Computed values

Within r²SCAN+rVV10, AlMe3 adsorbed on amorphous InGaZnO4 with 6.9 OH per nm² (adsorbed as the whole molecule, 0.86 per square nanometre) (remark: not checked against measurements; one small patch, and a learned potential made the glass; the surface is metastable, as it has a lower form; at best metastable, as a reacted form is lower in r2SCAN+rVV10) is found to have an adsorption energy (against half a free Al2Me6 molecule) of -1.29 eV.

The reaction OctSH → C8H17S* + H* (by S-H scission, opening one of the surface's Si-O bonds; OctSH = 1-octanethiol) on methylated amorphous SiO2 (a model of SiOCH), with 2.8 Si-CH3 and 1.4 OH per nm² (2.90 nm² cell) was studied in r²SCAN+rVV10 (remark: one patch of a glass that a learned potential made; the slab may have a lower form), where its length of the new H-O bond in the product equals 0.97 Å and its length of the new S-Si bond in the product equals 2.11 Å.

Within transition-state theory on optB88-vdW//r²SCAN+rVV10, the reaction Co(CO)3(NO) → O* + C3CoNO3* on bare Cu(111) (0.88 nm² cell, gas at 10 Pa) (remark: r2SCAN+rVV10 missed its lab check on sticking probabilities; with estimated vibrations) is found to have a Arrhenius activation energy of the reaction from the adsorbed state (250 °C) of 0.71 eV, a log10 of the rate constant of the reaction from the adsorbed state in s⁻¹ (250 °C) of 7.1, a log10 of the reverse rate constant in s⁻¹ (250 °C) of -1.0 and a log10 of the forward rate per site in s⁻¹, ignoring the reverse reaction (250 °C) of -2.1.

Within ωB97X-D3(BJ), gaseous GeH2(OMe)2⁻ (doublet, anion of: dimethoxygermane) (remark: the ion is at best metastable) is found to have a zero-point energy of 2.617 eV.

rutile TiO2 with 1 substitutional Be_Ti and 1 interstitial Be in 8 formula units (most stable configuration found, cell and ions fully relaxed, P1 symmetry, ideal rutile axes (a ≤ b)) was studied in LDA (remark: the same calculation in PBEsol on the r2SCAN+rVV10 structure missed its lab check; the rutile cell is partly reconstructed), where its optical permittivity along a equals 6.51, its optical permittivity along b equals 6.48 and its optical permittivity along c equals 7.25.

Within harmonic transition-state theory on optB88-vdW//rev-vdW-DF2, *CH2C(C)C → *CHC(C)C + *H over Ru(10-15) (remark: the same calculation in rev-vdW-DF2 missed its lab check on barriers) is found to have a log10 of the forward rate constant in s⁻¹ (200 °C) of 2.2, a log10 of the forward rate constant in s⁻¹ (300 °C) of 4.2, a log10 of the forward rate constant in s⁻¹ (400 °C) of 5.5 and a log10 of the backward rate constant in s⁻¹ (300 °C, per site at unit coverages) of 8.6.

rutile TiO2 with 2 Al for Ti and 1 O vacancy in 16 formula units (lowest arrangement found, (101) film strained 50% of the way to the lattice of IrO2, space group Cm, the ideal rutile cell's axes) was studied in LDA (remark: not checked against measurements; the rutile cell can't hold a distortion that may lower it; functionals give different space groups; for one orientation of the dopants; the cell is polar, so this may be a frozen ferroelectric's response; undoped rutile TiO2 comes out much too soft; includes local shifts around the defects), where its ionic polarization from formal charges equals 7.9 μC/cm².

Within transition-state theory with Eckart tunneling on ωB97M-V//ωB97X-D3(BJ), the gas-phase ligand-exchange reaction TiI4 + SiH2Cl2 → TiClI3 + SiH2ClI (remark: not checked against measurements) is found to have a log10 of the reaction probability per collision (100 °C, high-pressure limit) of -19.9, a log10 of the reaction probability per collision (200 °C, high-pressure limit) of -16.8, a log10 of the reaction probability per collision (300 °C, high-pressure limit) of -14.7 and a log10 of the reaction probability per collision (400 °C, high-pressure limit) of -13.2.

Within CCSD(T)//ωB97X-D3(BJ), the gas-phase dissociation Mg(iPr)Cl → Mg(iPr) + Cl (remark: not checked against measurements) is found to have a bond dissociation energy at 0 K of 4.86 eV.

An O atom (of a hydroxyl; neighbours In at 2.25 Å (which has 6 O), Ga at 2.28 Å (5 O), In at 2.29 Å (4 O); H at 1.003 Å; 1.0 Å from the defect) at interstitial H (charge -1; as a hydroxyl; nearest metals In at 2.6 Å, In at 2.6 Å, In at 2.7 Å, Ga at 2.8 Å and Ga at 2.9 Å) in amorphous In-Ga mixed oxide with a molar In-to-Ga ratio of 3:1 was studied in r²SCAN ΔSCF (remark: a learned potential made the glass; it may ionize in a larger cell; metals trap two of the electrons, and in HSE06 such forms are almost never as stable as charge +1; without the cell's charged background, about 0.2 eV higher per unit of positive charge), where its core-level O 1s binding-energy shift (relative to its element's mean in the defect-free film) equals 0.81 eV.

Within PBEsol + defect scattering theory, Si on the Zr site in orthorhombic zirconium disilicide [Cmcm] (remark: not checked against measurements) is found to have a residual resistivity in the dilute limit (averaged over directions) of 19.0 μΩ cm per at.%.

SrAg2Ge2 [I4/mmm] was studied in r²SCAN+SOC + Boltzmann transport (remark: the same calculation in r2SCAN missed its lab check), where its phonon-limited resistivity at 295 K (along a) equals 15.8 μΩ cm, its phonon-limited resistivity at 295 K (along c) equals 9.21 μΩ cm and its phonon-limited resistivity at 295 K (averaged over directions) equals 12.8 μΩ cm.

A Mn dopant on a Si site in beta-silicon nitride [P63/m] (q = -2, 5 unpaired e⁻, directional avg., excl. free-carrier scattering) was studied in HSE06 (partly with r²SCAN force constants) + T-matrix and Boltzmann transport (remark: the same calculation in r2SCAN missed its lab check on dopants that give free carriers; the defect's scattering is probably a little low; leaves out scattering by the defect's spin or reorientation; may not be converged in the phonon mesh; rough, as it's largely extrapolated to long waves; this method makes the pure crystal's conductivity far too high), where its lattice thermal conductivity at 300 K (1e21 defects/cm³) equals 28.6 W/(m K).

Within ωB97M-V//r²SCAN+rVV10, the reaction C4H11O3Si* + H* → C4H10 + H2O3Si* at a full inhibitor layer of butyltrihydroxysilane (bound by Si(nBu)(OH)3 + OH* → SiC4H11O3* + H2O; 3.6 per nm²) on amorphous Al2O3 film surface with an areal OH density of 7.2/nm² (1.11 nm² supercell) (remark: r2SCAN+rVV10 missed its lab check on layers' densities and losses; a higher saddle may lie on the way; one patch of a glass that a learned potential made; the slab has a lower form) is found to have an activation barrier of 2.11 eV.

An O atom (bonded to 4 In; 3.07 Å from the defect) at interstitial H (charge -1; as H on metal; nearest metals Zn at 1.5 Å, Ga at 2.1 Å, In at 2.6 Å, In at 3.2 Å and Ga at 3.5 Å) in amorphous 2:1:1 indium-gallium-zinc oxide was studied in HSE06 on r²SCAN geometries (remark: such values missed their lab check; a learned potential made the glass; usually not the lowest form at this charge), where its quadrupole coupling C_Q of ¹⁷O equals 2.58 MHz.

Within B2GP-PLYP-D3(BJ)//ωB97X-D3(BJ), dissociative electron ionisation of isolated Rh(CO)(PH3) (products: Rh(CO), PH3⁺, 2 e⁻) (remark: not checked against measurements) is found to have a thermochemical threshold energy at 0 K of 11.21 eV.

A Tc dopant on a Ga site in CuAu-I ordered GaInAs2 [P-4m2] (total magnetic moment 1 μB for q = +1 and 0 μB for q = 0) was studied in r²SCAN (remark: such barriers missed their lab check, and real ones can be far lower), where its classical capture barrier from the configuration-coordinate curves (electron capture at charge +1) equals 0.01 eV, its Marcus capture barrier (electron capture at charge +1) equals 0.01 eV, its classical capture barrier from the configuration-coordinate curves (hole capture at charge 0) equals 0.07 eV and its Marcus capture barrier (hole capture at charge 0) equals 0.07 eV.

wurtzite Al0.75Sc0.25N doped with 4.17% Y on the cation sites (fully relaxed, single Al34Sc12Y2N48 SQS) was studied in r²SCAN+rVV10, where its mean Bader charge of Al equals 2.49 e, its mean Bader charge of Sc equals 1.88 e, its mean Bader charge of Y equals 1.97 e and its mean Bader charge of N equals -2.32 e.

the gas-phase oxidative addition Rh(MeCp) + SiH2Cl2 → RhH(SiHCl2)(MeCp) was studied in ωB97X-D3(BJ), where its Si-H distance (broken bond, in the product) equals 2.24 Å, its Si-H Mayer bond order (broken bond, in the product) equals 0.18, its Rh-Si distance (new bond in the product) equals 2.19 Å, its Rh-Si Mayer bond order (new bond in the product) equals 0.96, its Rh-H distance (new bond in the product) equals 1.57 Å and its Rh-H Mayer bond order (new bond in the product) equals 0.74.

the reaction NiCl2* + SiI3* → NiCl* + SiClI3* on Ni-terminated δ-Ni2Si(100) (axes b < a < c) was studied in optB88-vdW//rev-vdW-DF2 (remark: the same calculation in rev-vdW-DF2 missed its lab check; the path may rise further; only an estimate, as no saddle converged; further bonds break past the saddle; the top lies below the separated reactants or products), where its activation barrier from the separately adsorbed reactants equals 1.02 eV.

polar orthorhombic (Pca21) Hf0.5Zr0.5O2 with Ge on 6.25% of the cation sites (σ = 0, Hf15Zr15Ge2O64 SQS (one configuration), lowest path found for P reversal of 32 f.u., no constraint on the path) was studied in HSE06 on r²SCAN+rVV10 geometries (remark: the saddle is unconfirmed), where its calculated band gap (at the transition state) equals 5.77 eV.

Within r²SCAN on r²SCAN+rVV10 geometries, a surface Ni atom (bonded to 5 Si, and to Ga of the adsorbate; 0.1 Å below the adsorbate-free surface's top heavy atom) beside intact adsorbed GaEt3 on clean NiSi(010) surface (indexed in Pnma with b as the shortest axis) (adsorbed at a surface density of 0.89 × 10¹⁴ per cm²) (remark: the thin slab distorts; the surface is metastable, as it has a lower form; partly dissociated, with a bond stretched by over 18%; at best metastable, as a reacted form is lower) is found to have a Bader charge of Ni (ground state) of -0.41 e and a Bader charge of Ni (with the core hole, counting its charge) of -0.04 e.

The band of the C-H stretch of CH3 bonded to N (one mode per cell) at the reacting site after the step Si-H* + Hf(NEtMe)4 → Si-NEtMe* + HfH(NEtMe)3 on Si(100)-(2×1):H with one H bonded to each Si of every dimer (cell area 1.2 nm²) was studied in GGA-PBEsol (remark: the product may have lower forms), where its harmonic wavenumber equals 2961 cm-1.

An O atom (bonded to 2 In and 1 Zn at 1.91 to 2.14 Å) in amorphous 2:2:1 indium-gallium-zinc oxide (defect-free quenched configuration #7) was studied in LAK on r²SCAN geometries (remark: such values missed their lab check; a learned potential made the glass), where its quadrupole coupling C_Q of ¹⁷O equals 2.88 MHz.

Within GGA-PBEsol, a 1T-HfS2-monolayer-supported Co3 cluster (most stable configuration found, no reaction with the surface) (remark: the same calculation in r2SCAN+rVV10 missed its lab check; rests on an intact structure that is metastable against reacting with the surface) is found to have a binding energy per atom against isolated adatoms (positive if bound) of -0.01 eV, an energy to detach one atom as an isolated adatom of 0.38 eV, an energy per atom relative to the bulk metal of 0.97 eV and a binding energy per atom against free atoms (positive if bound) of 4.85 eV.

Within r²SCAN+rVV10, the reaction [I]* + Hf(NMe2)4 → NMe2* + [I]Hf(NMe2)3 (Hf(NMe2)4 = tetrakis(dimethylamido)hafnium) at a full inhibitor layer of iodoethane (bound by EtI → C2H5* + I*; 1.7 per nm²) on amorphous HfO2 film surface with an areal OH density of 6.7/nm² (1.19 nm² supercell) (remark: not checked against measurements; one patch of a glass that a learned potential made; other bonds change too) is found to have a reaction energy (from the separated reactants to the separated products) of -0.84 eV.

Within r²SCAN ΔSCF on r²SCAN+rVV10 geometries, a surface W atom (bonded to 10 W, and to Cl of the adsorbate; 0.1 Å above the adsorbate-free surface's top heavy atom) beside intact adsorbed SiMe3Cl on pristine W(110) (adsorbed at a surface density of 0.88 × 10¹⁴ per cm²) (remark: its lab check passed, but had no case like this; at best metastable, as a reacted form is lower) is found to have a core-level W 4f7/2 binding energy (from the Fermi level, calibrated to one measured line) of 31.28 eV, a core-level W 4f7/2 binding-energy shift (relative to the substrate's own line) of -0.11 eV, an initial-state part of the W 4f7/2 shift (relative to the substrate's own line) of 0.09 eV and a final-state (screening) part of the W 4f7/2 shift (relative to the substrate's own line) of -0.20 eV.

A Ce dopant on a Si site in sinoite (disilicon dinitride oxide) (Δμ_i = 0 for all elements, relative to the elemental phases) was studied in r²SCAN with HSE06 band edges (remark: not converged with the cell's size; not checked against measurements), where its formation energy with Fermi level in mid gap equals 2.07 eV and its most stable charge with Fermi level in mid gap equals 0.00 e.

One H atom captured by the Al monovacancy in cubic purple plague [Fm-3m] was studied in RPBE on rescaled r²SCAN geometries (remark: not checked against measurements), where its log10 of the vacancies per host atom needed to trap half of the H (100 °C) equals -9.6, its log10 of the vacancies per host atom needed to trap half of the H (400 °C) equals -5.3 and its log10 of the vacancies per host atom needed to trap half of the H (800 °C) equals -3.3.

Within RPBE//rev-vdW-DF2, CH3N on the Si-terminated C49-TiSi2(021) surface (a < c < b) (remark: the same calculation in rev-vdW-DF2 missed its lab check) is found to have a formation energy (against CH4(g), NH3(g) and H2(g)) of 0.83 eV.

A C atom (in C2H5O; bonded to 3 H and C) of reacted EtOH (split into C2H5O (on Ta) and H (on Ta)) on bare Ta(110) (coverage 0.81 per nm²) was studied in r²SCAN+rVV10 (remark: other products may be lower), where its bond length C-H equals 1.09 Å, its bond length C-C equals 1.50 Å and its height above the adsorbate-free surface's top heavy atom equals 3.5 Å.

Zn,O-codoped wurtzite GaN with 2.08% of the cation sites occupied by Zn and 2.08% of the anion sites by O (unstressed single-domain crystal, disorder represented by a single Ga47ZnN47O quasirandom cell) was studied in r²SCAN+rVV10 (remark: not checked against measurements), where its piezoelectric constant e33 equals 0.80 C/m², its piezoelectric constant e31 equals -0.44 C/m², its piezoelectric constant e15 equals -0.31 C/m² and its piezoelectric constant e31,f of a clamped film equals -0.64 C/m².